Computed values

[rev-vdW-DF2] low-cristobalite SiO2(101) (single-silanol coverage: 4.9 nm⁻²), band of the bend of OH bonded to Si (the 2nd highest in wavenumber of 3 such; one mode per cell) at the reacting site after the step O-H* + Si(nPr)(OMe)3 → O-Si(nPr)(OMe)2* + MeOH, 1.6 nm² cell (remark: not checked against measurements; the product may have lower forms): absolute IR intensity A per cell (E-field perpendicular to the surface) = 2.3 km/mol